Simulation summary

Compound; Symmetry; Case; Functional; Calculated band gap [eV]
Li-Ag compound LiAg3; P63/mmc; (10-11) facet, film thickness 10.1 Å; PBE; 0.00
ordered Ga0.5Al0.5N; -; thin film exposing the (110) face, roughly 10 Å in thickness, corresponding to a {100} face of the cubic parent; PBE; 0.80